near-interfacial As vacancy in the HfO<sub>2</sub>/GaAs(001) heterostructure (Ga-terminated substrate), 1.8 Å into the GaAs from interface 1, the upper cation-terminated (001) face of GaAs against HfO2, at a site bonded to 4 Ga by HSE06 (remark: one site in one model; a metastable level; the defect moves or rebonds away from this site; includes a wider rearrangement of the stack; not converged with the cell's size; this method missed its lab check; includes rebonding) → Franck–Condon (vertical) charge transition level, -2 → -3, above the GaAs valence band edge 1.87 eV, reorganisation energy released in charge state -3 after vertical charge transition from -2 1.34 eV, Franck–Condon (vertical) charge transition level, -3 → -2, above the GaAs valence band edge 0.04 eV, reorganisation energy released in charge state -2 after vertical charge transition from -3 0.48 eV, 1D configuration coordinate offset ΔQ, charge states -2/-3 37.0 amu^½ Å